First-principles data

## TiSn3S4Te4 (C2/m), +1.8% shear strain between [100] and [010]
r2SCAN results
DOS within ~0.4 eV of E_F: 0.341 states/eV per atom
E_strain: 0.676 meV per atom
shear stress: 0.431 GPa